Computed values

compound; symmetry; system; method; result
orthorhombic In2GaAs2Sb; Pmm2, No. 25; substitutional Sn on the Ga site (next to 4 As), 1 in 4; r2SCAN+SOC; calculated E_LUMO − E_HOMO 0.000 eV
Sr2AuAl; R3m; (11-20) surface, 6.7 Å film; GGA-PBEsol; surface energy γ 0.70 J m-2
rhombohedral NaClF2; R-3m, No. 166; -; PET-MAD-S 1.6+D3(BJ) (machine-learned potential); mean atomic volume 16.6 Å³ per atom
monoclinic Li4SnPbS4Se2; Cm, No. 8; -; PET-OMAD-S (machine-learned potential); E_f -0.79 eV atom⁻¹
CaCu2Al; P63/mmc; (10-10) surface, 10.9 Å film; PET-OMAD-S (machine-learned potential); surface energy γ 1.34 J m-2
monoclinic AlGaSe3; Cc, No. 9; -; HSE06 hybrid DFT; "density 3.927 g/cc; average nearest-neighbor distance 2.376 Å; cell length a 10.06 Å; unit-cell parameter b 10.05 Å; c-axis length 7.491 Å; lattice angle β of the conventional cell 131.9 deg"
tetragonal Sr2PdCu4Sb3; P-4m2, No. 115; neutral Pd antisite on the Cu site (site 2 of 3), 30-atom cell, from the pure elements; r2SCAN meta-GGA; E_form -0.65 eV
tetragonal Zr2TiC3; I4/mmm, No. 139; neutral Zr vacancy, 30-atom cell; r2SCAN+SOC; near-Fermi-level density of states (DOS, window half-width ≈ 0.4 eV) 0.262 states/eV per atom
rhombohedral Re3SnS4Te4; R3m, No. 160; -; v2-sregTM; near-Fermi-level density of states (DOS, window half-width ≈ 0.4 eV) 0.414 states/eV per atom
SrAuZn3; I4mm; -; GGA-PBEsol; "elastic tensor component C33 91.84 GPa; elastic tensor component C44 27.12 GPa; Hill-averaged Poisson ratio 0.362; longitudinal sound velocity v_l (polycrystalline) 3.407 km s⁻¹; shear sound speed (polycrystalline) 1.583 km s⁻¹; Debye temperature Θ_D from the average sound velocity 195.1 K"
LuFe4Ge2; -; (100) thin film, about 10 Å thick, with Si for the outermost Ge; HSE06 hybrid DFT; total magnetic moment per atom 1.48 μB per atom
monoclinic ZnSnGe2O7; C2, No. 5; -; DD-r2SCANH; "calculated maximum bandgap in the neighbourhood of the Fermi energy 5.598 eV; calculated E_LUMO − E_HOMO 5.598 eV"